Computed values

1. amorphous InGaZnO4 (cooled at 3 K/ps), O atom (bonded to 1 In and 3 Zn at 1.93 to 2.15 Å), defect-free, quenched sample 5: HSE06 on r2SCAN geometries (remark: such values missed their lab check; a learned potential made the glass) ¹⁷O quadrupolar coupling constant C_Q -3.13 MHz